Computed values

crystal; space group; theory; energy of mixing from CsRbCd2SbAs and CsKCd2SbAs in the P1 structure [meV/atom]
Cs4KRb3Cd8Sb4As4; P1; MACE-MPA-0 (machine-learned potential); 0.107